First-principles data

| crystal | symmetry | system | theory | remark | result |
|---|---|---|---|---|---|
| La2PdCuGe2 | P-6m2 | (11-20) surface, 4.3 Å film | optB88-vdW | - | E_vac − EF 3.64 eV |
| trigonal Zr10Ga6C | P-31m | Ti substitutional on Zr (site 3 of 3), 5% Ti | PBEsol | - | N(E) within ~0.4 eV of EF 0.837 states/eV per atom |
| 2H-WSe2 | - | Si substitutional on W, 1 in 8 | rVV10 | - | ΔE_sub 3.49 eV |
| orthorhombic Ba2PtAuAl4 | Amm2 | - | r2SCAN | - | a 7.402 Å; unit-cell parameter b 4.294 Å; c-axis length 12.56 Å; ρ_calc 6.444 g/cm³; mean distance to the closest neighbouring atom 2.760 Å; minimum nearest-neighbour distance 2.540 Å |
| Ta5Te2 | - | Sb substitutional on Ta (next to 13 Ta and 1 Te) in a sheet, 1 in 20 | r2SCAN | doubtful | ΔE_sub 0.71 eV |
| rhombohedral Ti2PdCu2Zn2 | R-3m | (10-11) surface plane, 3.6 Å film | HSE06 | - | N(E) within ~0.2 eV of EF 0.375 states/eV per atom; spin polarization near EF -16.85 %; maximum local spin moment 1.106 μ_B |
| rhombohedral CsRb2Ag3Bi2 | R-3m | Zn substitutional on Ag, 1 in 12 | PBEsol | - | theoretical widest band gap in the vicinity of the Fermi level 0.945 eV; theoretical HOMO-LUMO gap 0.000 eV |
| hexagonal MgPbSSe | P-6m2 | (11-20) surface plane, 5.9 Å film | HSE06@PBE | - | theoretical band-gap energy 1.20 eV |
| orthorhombic Cd4Hg2SeSTe4 | C222 | - | PET-OMat-S (machine-learned potential) | - | volume per atom 33.6 Å^3/atom |
| tetragonal WGe2 | I4/mmm | Pb substitutional on W, 11.1% Pb | PBEsol | - | N(E) within ~0.4 eV of EF 0.292 states/eV per atom |
| orthorhombic Rb2VCl3F | Immm | (100) surface plane, 10.5 Å film | AM05 | not the ground state | magnetization M 0.43 Bohr magnetons per atom |
| cubic K2Pb2O3 | I2_13 | - | HSE06 | - | theoretical widest band gap in the vicinity of the Fermi level 2.367 eV; theoretical HOMO-LUMO gap 2.367 eV |
| Hf3S2Se3Te | Cm | neutral Te interstitial, 27-atom cell, from the pure elements | rVV10 | - | ΔEf 2.59 eV |
| tetragonal Pt8In2P | P4/mmm | neutral In antisite on the Pt site (site 3 of 3), 33-atom cell, from the pure elements | mBEEF | doubtful: it includes the strain energy of another functional's geometry | ΔEf 0.49 eV |
| monoclinic VIr8Ni2 | C2/m | (100) surface plane, 6.5 Å film | PBEsol | - | E_vac − EF 4.89 eV |
| tetragonal CaPt2O4 | P4_2/mmc | neutral N at an interstitial site, 28-atom cell | mBEEF | - | N(E) within ~0.4 eV of EF 0.387 states/eV per atom |